Simulation summary

At the r²SCAN level, Sr$_3$Zn$_8$In$_3$ (space group Immm) shows a formation energy per atom of -0.29 eV/atom.
According to r²SCAN, SrNiCuAl$_5$ (space group Imm2) has an elastic shear modulus of 63.8 GPa, a modulus of elasticity of 153 GPa, a Poisson ratio of 0.20, a ρ of 4.07 g cm⁻³, a K of 83.2 GPa and a Ranganathan–Ostoja-Starzewski anisotropy index of 0.10.
According to r²SCAN, Ca3ScAl8 (space group R3m) has a 3d-projected electron count per Sc site in the occupied bands of 1.9, a Sc 3d-band center vs. E$_F$ (occupied states) of -1.39 eV, a 3p-projected electron count per Al site in the occupied bands of 2.5 and an Al 3p-band center vs. E$_F$ (occupied states) of -2.97 eV.
At the r²SCAN+U level, RbBa$_2$Ni$_2$F$_{11}$ (space group I4/mmm) shows a 2p-projected electron count per F site in the occupied bands of 5.7 and an occupied F 2p band center relative to the valence band maximum of -2.55 eV.
According to r²SCAN, Nb$_2$FeSi$_2$ (space group C2/m) has an elastic shear modulus of 117 GPa, a modulus of elasticity of 291 GPa, a Poisson ratio of 0.24, a ρ of 6.91 g cm⁻³, a K of 190 GPa and a Ranganathan–Ostoja-Starzewski anisotropy index of 0.33.
According to r²SCAN, Zr$_2$CO (space group C2/c) has a C11 of 384 GPa, a C12 of 168 GPa, a C13 of 101 GPa, a C22 of 393 GPa, a C23 of 98.3 GPa and a C33 of 401 GPa.
At the r²SCAN+rVV10 level, Rb$_2$CuAuI$_6$ (space group C2/m) shows a Cu quadrupolar coupling constant C$_Q$ (absolute value) of 31.1 MHz and a highest Cu NQR frequency of 15.7 MHz.
At the r²SCAN level, Sc$_4$SnSiN (space group Cmcm) shows a ρλ along the worst axis of 28.1 ×10⁻¹⁶ Ω m² and a transport spin polarization P$_t$ of 26 %.
According to r²SCAN, CoPt$_2$Zn (space group Cmmm) has a formation energy per atom of -0.36 eV/atom.
According to r²SCAN, Pd4Pt2Au (space group C2/m) has an elastic shear modulus of 46.6 GPa, a modulus of elasticity of 129 GPa, a Poisson ratio of 0.39, a ρ of 15.6 g cm⁻³, a K of 194 GPa and a Ranganathan–Ostoja-Starzewski anisotropy index of 1.5.
At the r²SCAN level, YTiSi$_3$ (space group P6$_3$/mmc) shows a D(E$_F$) of 0.25 per eV per atom.
At the r²SCAN+U level, K$_2$CeAlSi$_4$O$_{12}$ (space group C2/c) shows a 3p-projected electron count per K site in the occupied bands of 6.0, an occupied K 3p band center relative to the valence band maximum of -14.72 eV, a 5d-projected electron count per Ce site in the occupied bands of 1.1, an occupied Ce 5d band center relative to the valence band maximum of -5.46 eV, a 4f-projected electron count per Ce site in the occupied bands of 1.2 and an occupied Ce 4f band center relative to the valence band maximum of -0.34 eV.
At the r²SCAN+rVV10 level, CrMoSe4 (space group P-6m2) shows a C11 of 150 GPa, a C12 of 38.1 GPa, a C13 of 14.4 GPa, a C33 of 42.9 GPa and a C44 of 12.2 GPa.
At the r²SCAN level, RuRh5 (space group P4/mmm) shows an ε′(633 nm) of -39 and an imaginary part of the dielectric constant at a wavelength of 633 nm of 35.
At the r²SCAN level, CsPdRhF$_6$ (space group Imma) shows a mean atomic volume of 16.9 A^3/atom.
According to r²SCAN, Sc$_2$Mg$_2$CuAuZn$_2$ (space group P$\bar{4}$m2) (remark: metallic, and in good metals electrons carry most of the heat) has a B/G ratio of 1.99, a compressional wave velocity of 4.72 km s⁻¹, a transverse wave speed c$_T$ of 2.59 km s⁻¹, an average elastic wave velocity v$_m$ of 2.89 km s⁻¹, a characteristic Debye temperature Θ of 332 K and a κ$_L$,min of 0.82 W m⁻¹ K⁻¹.
According to r²SCAN, ZrCuZn$_3$ (space group P2$_1$/m) has a 4d-projected electron count per Zr site in the occupied bands of 3.7, a Zr 4d-band center vs. E$_F$ (occupied states) of -1.89 eV, a 3d-projected electron count per Cu site in the occupied bands of 9.8, a Cu 3d-band center vs. E$_F$ (occupied states) of -3.30 eV, a 3d-projected electron count per Zn site in the occupied bands of 9.9 and a Zn 3d-band center vs. E$_F$ (occupied states) of -7.61 eV.
According to r²SCAN+U, NaTiO$_2$ (space group C2/m) has an E(VB) − E(VB−1) in the spin channel of the valence-band maximum of 0.00 eV.
At the r²SCAN level, YPdPtAl (space group P6$_3$mc) shows a mean atomic volume of 18.7 A^3/atom.
According to r²SCAN, Sc$_4$GeAsS$_2$ (space group P2/m) has an average volume of scandium atoms by Bader partitioning of 11.0 Å3, an average volume of germanium atoms by Bader partitioning of 29.1 Å3, an average volume of arsenic atoms by Bader partitioning of 29.0 Å3 and an average volume of sulfur atoms by Bader partitioning of 26.2 Å3.
According to r²SCAN, Ca3Mg2Au4 (space group C2/m) has a Ca-3d N(E$_F$) per eV per Ca atom of 0.46 and an Au-5d N(E$_F$) per eV per Au atom of 0.040.
According to r²SCAN, TaPd$_2$Pt$_8$ (space group C2/m) has a shortest Ta–Pt bond length of 2.71 Å, a Pt–Pt nearest-neighbor distance of 2.74 Å and a shortest Pd–Pt bond length of 2.77 Å.
At the HSE level, Sn$_4$SiSe$_6$ (space group Cc) shows a calculated direct band gap of 1.60 eV, a calculated E$_g$ (with SOC) of 1.42 eV and a calculated lowest direct bandgap including spin-orbit interaction of 1.44 eV.
According to r²SCAN, ZrCuAs2 (space group I4/mmm) has a CIELAB lightness L* of 79, an a* of 0.00, a b* (CIELAB color) of 3 and a C*$_{ab}$ of 3.
According to r²SCAN, LaBN$_2$ (space group P$\bar{1}$) has a C24 of -2.9 GPa, a C25 of -3.0 GPa, a C26 of 30.4 GPa, a C34 of -16.5 GPa, a C35 of 16.1 GPa and a C36 of 22.5 GPa.
According to r²SCAN, Tl$_2$GeF$_7$ (space group P1) has a shortest Ge–F bond length of 1.75 Å and a shortest Tl–F bond length of 2.11 Å.
According to r²SCAN shifted to the HSE06 gap, Cs3Re2OF10 (space group I4/mmm) has a calculated absorption onset relative to the band gap of 1.28 eV, a direct absorption edge (α = 10 μm⁻¹) of 3.10 eV, an optical absorption coefficient for vertical transitions at a wavelength of 589 nm of 0.00 per μm and a limiting efficiency of a 0.5-micrometre-thick solar cell based on the direct absorption spectrum of 2.2 %.
According to r²SCAN, BaCoGe$_2$ (space group Cmcm) has a D(E$_F$) of 0.40 per eV per atom.
At the r²SCAN level, ZnSc$_4$Se$_3$ (space group Cmmm) shows an average Bader charge of Zn of -1.79 e, an average Bader charge of Sc of 1.57 e and an average Bader charge of Se of -1.49 e.
At the HSE level, Cs$_2$NpO$_2$F$_4$ (space group C2/m) shows a maximum absolute local magnetic moment on Np (atomic-sphere integration) of 0.81 μ_B.
At the r²SCAN level, RbAu (space group Pm-3m) shows a shortest Rb–Au bond length of 3.55 Å.
At the r²SCAN level, Zr3AgZn2 (space group P4/mmm) shows an ε′(633 nm) of -2.7 and an imaginary part of the dielectric constant at a wavelength of 633 nm of 23.